Computed values

Q: What does r2SCAN+rVV10 give for Cs5TlCl6 (space group C2/m)?
A: The mean atoms-in-molecules (AIM) charge on Cs is 0.85 e, the mean atoms-in-molecules (AIM) charge on Tl is 0.73 e and the mean atoms-in-molecules (AIM) charge on Cl is -0.83 e.

Task: estimate the DFT-r2SCAN result for orthorhombic VInMg2N4 (space group Pmn21, No. 31).
Answer: mean atoms-in-molecules (AIM) charge on Mg 1.70 e, mean atoms-in-molecules (AIM) charge on In 1.56 e, mean atoms-in-molecules (AIM) charge on V 2.00 e and mean atoms-in-molecules (AIM) charge on N -1.74 e

Task: estimate the DFT-r2SCAN result for trigonal Zn8Zr3Y (space group P3m1, No. 156).
Answer: mean atoms-in-molecules (AIM) charge on Y 1.44 e, mean atoms-in-molecules (AIM) charge on Zr 1.06 e and mean atoms-in-molecules (AIM) charge on Zn -0.58 e

Q: What does r2SCAN+rVV10 give for orthorhombic SiPI (space group Pca21, No. 29)?
A: The mean atoms-in-molecules (AIM) charge on Si is 2.03 e, the mean atoms-in-molecules (AIM) charge on P is -1.53 e and the mean atoms-in-molecules (AIM) charge on I is -0.49 e.

Q: What does DFT-r2SCAN give for hexagonal VZr6Sb2 (space group P-62m, No. 189)?
A: The mean atoms-in-molecules (AIM) charge on Zr is 0.88 e, the mean atoms-in-molecules (AIM) charge on V is -1.63 e and the mean atoms-in-molecules (AIM) charge on Sb is -1.84 e.

Q: What does DFT-r2SCAN give for hexagonal ZnCo6As4 (space group P-6m2, No. 187)?
A: The mean atoms-in-molecules (AIM) charge on Co is 0.15 e, the mean atoms-in-molecules (AIM) charge on Zn is 0.66 e and the mean atoms-in-molecules (AIM) charge on As is -0.39 e.

Task: estimate the r2SCAN+rVV10 result for monoclinic Tl2RbCsCl4 (space group P2/m, No. 10).
Answer: mean atoms-in-molecules (AIM) charge on Cs 0.84 e, mean atoms-in-molecules (AIM) charge on Rb 0.86 e, mean atoms-in-molecules (AIM) charge on Tl 0.73 e and mean atoms-in-molecules (AIM) charge on Cl -0.79 e

Q: What does DFT-r2SCAN give for Sr6ScAl(BO3)6 (space group R-3)?
A: The mean atoms-in-molecules (AIM) charge on Sr is 1.65 e, the mean atoms-in-molecules (AIM) charge on Sc is 2.16 e, the mean atoms-in-molecules (AIM) charge on Al is 2.61 e, the mean atoms-in-molecules (AIM) charge on B is 2.40 e and the mean atoms-in-molecules (AIM) charge on O is -1.61 e.

Q: What does DFT-r2SCAN give for orthorhombic GaCu5Pt2 (space group Pbam, No. 55)?
A: The mean atoms-in-molecules (AIM) charge on Pt is -0.80 e, the mean atoms-in-molecules (AIM) charge on Cu is 0.19 e and the mean atoms-in-molecules (AIM) charge on Ga is 0.67 e.

Q: What does DFT-r2SCAN give for orthorhombic Sn2RuLa5 (space group Pbam, No. 55)?
A: The mean atoms-in-molecules (AIM) charge on La is 1.16 e, the mean atoms-in-molecules (AIM) charge on Ru is -2.01 e and the mean atoms-in-molecules (AIM) charge on Sn is -1.88 e.

Task: estimate the DFT-r2SCAN result for hexagonal SnIrHo (space group P-62m, No. 189).
Answer: mean atoms-in-molecules (AIM) charge on Ho 1.62 e, mean atoms-in-molecules (AIM) charge on Ir -1.74 e and mean atoms-in-molecules (AIM) charge on Sn 0.12 e

Q: What does DFT-r2SCAN give for monoclinic Al2Au3Ag2 (space group C2/m, No. 12)?
A: The mean atoms-in-molecules (AIM) charge on Ag is -0.11 e, the mean atoms-in-molecules (AIM) charge on Au is -1.10 e and the mean atoms-in-molecules (AIM) charge on Al is 1.75 e.